First-principles data

SiGeC4N8 (No. 215) was studied in TPSS, where its ΔH_f equals 0.01 eV per atom.